DFT results

With r²SCAN, we obtain for Ge1 Na1 P1 in P6_3mc a bulk modulus of 44 GPa. Calculations on Ca3 Mg1 Sn1 Te5 in P3m1 with r²SCAN yield a bulk modulus of 42 GPa. With r²SCAN, we obtain for Mg3Cr2F12 in P21/c a bulk modulus of 78 GPa. Calculations on ZnIn2Se4 in Fd-3m with r2SCAN+rVV10 yield a bulk modulus of 67 GPa.